diamond cubic Si (Fd-3m), C on Si's site next to a vacancy of Si, charge +1, spin 1/2, about C3v symmetry, nucleus: Si with 4 Si at 2.35 to 2.41 Å, 3.75 Å from the atom with the most spin, mean of 6 alike | r2SCAN on HSE06 geometries (remark: sensitive to the k-mesh; the isotropic part lacks core polarization) | isotropic ²⁹Si hyperfine parameter A_iso: -7.76 MHz | ²⁹Si anisotropic hyperfine parameter b (with A∥ = a + 2b): -1.52 MHz
Hf₂Si₂O₅N₂ in the amorphous state, reaction Si-N + H2O → Si-OH + H-N of one molecule with one Si-N bond, N bound to 3 Si is displaced from Si with 2 O and 2 N ligands, at a single representative 1.7 Å bond forming Si–N–Si angles of 122° and 123° | PBE0-D3(BJ) on r2SCAN+rVV10 geometries (remark: a learned potential made the glass; the attacked bond doesn't fully break) | computed zone-center band gap of the reacted supercell: 4.98 eV
V_O–H complex near the a-HfO₂/a-InGaZnO₄ interface, distance from interface 1 into the amorphous HfO₂: 1.9 Å | hybrid DFT (HSE06) (remark: one site in one model) | total spin moment in charge state +1: 0.00 μB | shortest bond length of the H atom, to Zn, charge state +1: 1.722 Å | IAO charge of the H atom, charge state +1: -0.42 e
H dopant on the O site at the 180° (010) domain wall in orthorhombic Pca2_1 Hf₀.₅Zr₀.₅O₂, for a defect in the +1 charge state on the 3-fold oxygen site at (0.25, 0.75, 0.25) of the nonpolar parent cell, one per 53 Å² of wall, cation layers alternating along c, tetragonal distortion inverted, polar layers in registry, Pbca-like wall advancing as O moves through the cation plane | r2SCAN on r2SCAN+rVV10 geometries (remark: not checked against measurements) | pristine-wall migration barrier for the same area of wall: 0.774 eV